Simulation summary

## elementary step RhCl(CO)₂* + AlH₂* → Rh(CO)₂* + AlH₂Cl* on Al/Rh-terminated RhAl(110)
rev-vdW-DF2 results
remark: the saddle is only one stage's, and another may be higher; DFT didn't follow the whole path; the saddle is mainly another motion than the bond's breaking
breaking Rh-Cl bond distance at the TS: 3.69 angstrom
d(Cl–Al) at the transition state for the incipient bond: 2.28 angstrom
rigid-slab imaginary frequency at the first-order saddle point, given as a positive number: 16 cm-1
net QTAIM charge on the adsorbate in the transition state: -0.30 e
ZPE correction to the forward barrier: 0.00 eV